First-principles data

With r²SCAN, we obtain for Ag2BaGeSe2Te2 (Fmm2) a ΔEf of -0.7 eV per atom. With PBE0-1/3, we obtain for Li9NTe3 (Pm-3m) an atomic volume of 17 A^3/atom. Calculations on Al5NiCoTi4 (Pm) (under biaxial strain of -3% in the (010) plane, other dimensions fixed) with TM yield an electronic density of states near the Fermi level (within about 0.4 eV) of 0.567 states/eV per atom. With r²SCAN, we obtain for ordered AlSe0.5S0.5 (P2/m) a bulk elastic modulus of 38 GPa. Calculations on AgBiSe2 (R3m) with WC yield a ΔEf of 0.0 eV per atom. Measurements on AgBiSe2 (P-3m1) find a formation enthalpy of -94.1 kJ/mol (298 K, EMF). With PBEsol, we obtain for SnAg2MgS4 (P-42m) a ΔEf of -0.5 eV per atom. With N12, we obtain for rhombohedral UGd6O12 a largest local spin magnetic moment μ_spin of 6.735 μB. Calculations on 1T-TiS2 (P-3m1) with LDA (VWN) yield an electronic density of states near the Fermi level (within about 0.2 eV) of 0.184 states/eV per atom and a ⟨vF⟩ of 2.885 10⁵ m/s. With PBEsol, we obtain for TiCuBaH6 (F-43m) (+1% uniaxial deformation along [111]) a unit-cell parameter a of 7.552 Å, a ρ of 3.929 g cm⁻³, an avg. NN distance rNN of 1.937 Å, a shortest H nearest-neighbour distance of 1.823 Å, a longest H bond length in the first coordination shell of 1.956 Å and an average transverse strain of -0.503 %. With OFR2, we obtain for FeAl3Ba2O8 (P3) a largest local spin magnetic moment μ_spin of 3.845 μB. Calculations on BiAlO3 (R3m) with rSCAN yield a theoretical Eg of 3.1 eV. With PBEsol, we obtain for Al6ScBN8 (P3m1) a theoretical Eg of 2.8 eV. Calculations on Zn2Ni9Fe (P4/mmm) (5 GPa) with MGGAC yield an electronic density of states near the Fermi level (within about 0.4 eV) of 0.642 states/eV per atom, a spin polarisation near the Fermi level of -49.56 % and a largest local spin magnetic moment μ_spin of 3.168 μB. With GLLB-SC, we obtain for TlSbP2S6 (P21) an electron effective mass m* of 1.43 mₑ. With HSE06, we obtain for cesium silver bismuth chloride double perovskite an electron effective mass m* of 0.37 mₑ. With MACE-MPA-0 (machine-learned potential), we obtain for CrScO4 (Cmcm) an atomic volume of 13 A^3/atom.